First-principles data

Calculations on BaZrO3 in its perovskite form ((110) film at -2% biaxial strain, space group Imma) with DFT (LDA) (remark: not checked against measurements) yield a strain-induced energy change ΔE from the zero-stress state of 49.9 meV per formula unit and a mean in-plane stress (positive for tension) of -6.0 GPa. Calculations on the thermal Rh ALD recipe on Rh(111) with Rh(HFAC)(CO)2 dosed first and CH3OH second (doses: 10 Pa for 2 s then 100 Pa for 10 s, with 5 s purges, hfac: hexafluoroacetylacetonate) with a mean-field microkinetic model on r²SCAN+rVV10//rev-vdW-DF2 (worse than guessing on published processes) (remark: this model missed its lab check; the model has no sink for the precursor's carbon, so any that stays limits growth; the slab's lower magnetic state isn't used; no growth of Rh, with solid C favoured; that may be false, as this functional puts deposition too far uphill; not yet steady) yield a net growth per cycle of rhodium at a deposition temperature of 400 °C of 0.026 atoms/nm². Calculations on Ta on Sn's site in alpha-SnO (space group P4/nmm) with DFT-HSE06 (remark: a further charge may be stable; this method missed its lab check) yield a lowest charge state that is stable of 0.00 e. With transition-state theory on optB88-vdW//r²SCAN+rVV10, we obtain for H2 adsorbed on β-Si3N4(0001) with 6.0 OH and 6.0 NH per nm², carrying the product of O-H* + Ru(tmm)(CO)3 → O-Ru(CO)3(tmm·H)* (1.50 nm² cell) (remark: not checked against measurements; the slab has a lower form) an Arrhenius activation energy Ea,des for desorption of the intact molecule, T = 250 °C of 0.01 eV, a log10 of the rate constant for non-dissociative desorption in s⁻¹ at 150 °C of 12.6, a log10 of the rate constant for non-dissociative desorption in s⁻¹ at 250 °C of 12.6, a log10 of the rate constant for non-dissociative desorption in s⁻¹ at 350 °C of 12.6 and a log10 of the rate constant for non-dissociative desorption in s⁻¹ at 450 °C of 12.6. With a collision-limit estimate on r²SCAN-D4//PBE0-D3(BJ), we obtain for the gas-phase reaction Hf(NMe2)3(Me-amd) → Hf(NMe2)3 + Me-amd (Me-amd: N,N'-dimethylacetamidinato) (remark: not checked against measurements) a log10 of an upper bound on the high-pressure rate constant in s⁻¹ at 200 °C of -28.6, a log10 of an upper bound on the high-pressure rate constant in s⁻¹ at 300 °C of -20.1 and a log10 of an upper bound on the high-pressure rate constant in s⁻¹ at 400 °C of -14.2. With ωB97M-V with measured sublimation enthalpies, we obtain for the reaction IrCp(CO)2(g) + 15/2 H2(g) → Ir(s) + 2 CO(g) + 5 CH4(g) (remark: this method missed its lab check) a reaction enthalpy ΔH at T = 298 K of -4.79 eV. With transition-state theory on rev-vdW-DF2//r²SCAN+rVV10, we obtain for the reaction [C2H3O2]* + TiCl4 → Cl* + [C2H3O2]TiCl3* at a full inhibitor layer of acetic acid (bound by AcOH → C2H3O2* + ½ H2; 7.6 per nm²), less one molecule per cell, on bare (0001) face of ruthenium (1.57 nm² cell, gas at 10 Pa) (remark: not checked against measurements; from a constrained structure, not a true saddle; the product can fall back, so it assumes a further step that takes 1 s; with estimated vibrations) a log10 of the net rate per site in s⁻¹ at 150 °C, ignoring competing reactions of 0.1, a log10 of the net rate per site in s⁻¹ at 250 °C, ignoring competing reactions of -0.5 and a log10 of the net rate per site in s⁻¹ at 350 °C, ignoring competing reactions of -2.3. Calculations on the gas-phase DEA reaction RuO3F + e⁻ → RuO3 + F⁻ with r²SCAN-D4//ωB97X-D3(BJ) (remark: not checked against measurements) yield a 0 K thermochemical threshold energy of 0.23 eV.